Formula  Theory  Remark  Barrier to cross the sheet from its most stable binding site [eV]
Ir adatom on a free-standing 1T-PtSe2 monolayer with a nearest-neighbour Se divacancy across the layer, one vacancy in the top and one in the bottom face  rev-vdW-DF2 on r2SCAN+rVV10 geometries  not checked against measurements; leaving the opening costs more; a lower state that displaces an atom of the sheet isn't counted  1.29